Calculated properties

Task: estimate the r2SCAN-D4//ωB97X-D3(BJ) result for the gas-phase dissociative ionization e⁻ + Si(NMe2)3(OMe) → Si(NMe2)3 + OCH3⁺ (rearranged) + 2 e⁻ (remark: not checked against measurements).
Answer: thermochemical threshold energy at 0 K 12.24 eV

Task: estimate the ωB97M-V/SMD//B3LYP-D4 with 12 explicit outer waters result for the aqueous half-reaction [Cu(C2H7NO)(H2O)4]²⁺ + e⁻ ⇌ [Cu(C2H7NO)(H2O)]⁺ + 3 H2O (ligand, in any protonation state: ethanolamine) (remark: the method's mean absolute error on like measurements is 0.19 V).
Answer: standard reduction potential vs SHE -0.02 V

Q: What does GGA-PBEsol give for Si substituting for Cu at the coincidence interface of Al-terminated θ-CuAl2(001) with TiN(001) (one solute atom per 0.72 nm², matched at 1:4 surface cells, rotated by 0°, TiN strained by 0.3% and 0.3%) (remark: the same calculation in r2SCAN missed its lab check; an idealized interface, with no sites tried inside the TiN)?
A: The Rice-Wang change in the work of separation per solute atom (negative if embrittling) (solute on the CuAl2 fracture surface) is -0.34 eV.

Q: What does rev-vdW-DF2 give for S substituting for one Ta atom at a depth of 0.8 Å in Si-terminated TaSi2(10-12) (S relaxes off the site) (remark: metastable, as the impurity lies lower away from the site)?
A: The height of S above the clean surface's top atoms is 1.21 Å, the displacement of S from the lattice site is 2.24 Å, the distance from S to the nearest Si is 2.19 Å, the Bader charge of S is -1.08 e and the largest displacement of a host atom is 0.85 Å.

Task: estimate the RPBE//r2SCAN+rVV10 result for the reaction In* + 3 F* + Si(CH3)3(OCH3)(g) → In vacancy + InF2(OCH3)(g) + SiF(CH3)3(g) at a top In atom (originally bonded to 6 F) on (01-12) InF3 (1.17 nm² cell) (remark: r2SCAN+rVV10 missed its lab check on which materials etch).
Answer: overall reaction energy per atom removed 3.03 eV

Task: estimate the RPBE//rev-vdW-DF2 result for CH3N adsorbed on Si-terminated HfSi(210) (axes b < c < a) (remark: the same calculation in rev-vdW-DF2 missed its lab check).
Answer: formation energy (against CH4(g), NH3(g) and H2(g)) 0.58 eV

Q: What does HSE give for interstitial As in diamond cubic Si [Fd-3m] (net spin 0 μB at charge +3 and 1 μB at charge +2) (remark: the same atoms are lower as another defect; it has rearranged away from the named sites; one charge is never the lowest (negative U); such values missed their lab check)?
A: The relaxation energy (charge +3, from the geometry of charge +2) is 0.99 eV and the relaxation energy (charge +2, from the geometry of charge +3) is 0.07 eV.

Q: What does r2SCAN+rVV10 give for the InP(110) surface carrying 20.4 adsorbed fluorine atoms per nm², with no adsorbates beforehand (1.47 nm² cell) (remark: a rebuilt layer, which a real surface needn't reach; from a provisional projection)?
A: The mean ICOHP of the intact back bonds to In before the modification (lifted surface P bonded to 3 F of the added atoms) is -5.07 eV and the mean ICOHP of the intact back bonds to In after the modification (lifted surface P bonded to 3 F of the added atoms) is -3.58 eV.

Q: What does HSE06 on r2SCAN geometries give for ZnO (P63mc) with Nb on 2.78% of the Zn sites (1.2×10²¹ cm⁻³) (periodic array of neutral dopants, at the undoped r2SCAN lattice, site symmetry m, no spin-orbit coupling) (remark: not checked against measurements; another form is close in energy, and other methods may prefer it)?
A: The share of the conduction band edge on Nb is 1.0 % and the spin splitting of the conduction band edge (minority minus majority) is 0.130 eV.

Task: estimate the LAK on r2SCAN geometries result for an O atom (bonded to 1 Ga and 2 Zn at 1.82 to 1.95 Å) in non-crystalline In–Ga–Zn oxide with [In]:[Ga]:[Zn] = 1:1:2 (defect-free, quenched sample 4) (remark: such values missed their lab check; a learned potential made the glass).
Answer: quadrupole coupling C_Q of ¹⁷O 4.04 MHz

Task: estimate the r2SCAN+rVV10 result for polar o-phase (Pca21) Hf0.25Zr0.75O2 containing uncompensated O vacancies at a site concentration of 1.56% (stress-free, one quasi-random Zr24Hf8O63 cell).
Answer: mean Bader charge of Hf 2.73 e, mean Bader charge of Zr 2.64 e and mean Bader charge of O -1.35 e

Task: estimate the PBEsol on r2SCAN+rVV10 geometries result for an unsupported 8-cation-layer HfO2 (100) slab cleaved from the tetragonal P42/nmc phase (indexed on a 3.6 × 3.6 × 5.2 Å cell, with 1 HF taken up on each face per 37 Å² cell) (remark: not checked against measurements; it may have no barrier to the lower form; rough, as the bare film leaves this phase; only metastable).
Answer: energy change from the bare film (per HF taken up, negative if favorable) -1.820 eV

Q: What does optB88-vdW//rev-vdW-DF2 give for the reaction Ir(hfac)(CO)2* → Ir(CF3C(O)CC(CF3)O)(CO)2* + H* on Ir(211) (hfac: hexafluoroacetylacetonate) (remark: the same calculation in rev-vdW-DF2 missed its lab check)?
A: The activation barrier from the adsorbed reactant is 1.64 eV and the energy of the transition state relative to the gas-phase reactant is -2.48 eV.

Q: What does transition-state theory on RPBE with PBEsol's prefactor give for Rh/Rh(111), single adatom at an A-type step with alternating Rh and Co edge atoms (remark: the same calculation in r2SCAN+rVV10 missed its lab check on barriers; the added element's arrangement is assumed)?
A: The rate per path of hopping on the terrace (25 °C) is 1.8e+09 s⁻¹, the rate per path of hopping on the terrace (100 °C) is 7.5e+09 s⁻¹, the rate per path of hopping on the terrace (250 °C) is 3.9e+10 s⁻¹ and the rate per path of hopping on the terrace (400 °C) is 9.7e+10 s⁻¹.

Task: estimate the ωB97M-V/SMD//B3LYP-D4 result for the aqueous cleavage of the Si-O bond of Si(OH)2-O in the ring Si(OH)2O(Si(OH)2O)3 (a cluster model of SiO2) by water (helped by H3PO4) (3 further explicit waters, etchant at 1 mol/L, associative path) (remark: this method missed its lab check).
Answer: Gibbs energy barrier at 25 °C (largest rise from the reactants or any minimum reached first) 75.6 kJ/mol, log10 of the Eyring rate per bond in s⁻¹ (25 °C, 1 mol/L of etchant) -0.4 and log10 of the second-order Eyring rate constant per bond in L mol⁻¹ s⁻¹ (25 °C, dilute limit) 2.1

Q: What does HSE06 + transition-state theory with r2SCAN prefactors give for hydrogen interstitial defect in a-In-Zn-O, In/Zn = 1/1 (162-atom sample no. 1) (remark: a learned potential made the glass; the activation energy is too high, to judge by measurements)?
A: The activation energy of the defect's diffusivity (charge +1, 100 to 400 °C) is 1.06 eV and the log10 of the diffusivity's Arrhenius prefactor in cm²/s (charge +1, 100 to 400 °C) is -1.8.